Calculated properties

crystal; case; theory; remark; E_vac − E_F [eV]
C; sheet; LDA; doubtful; 4.5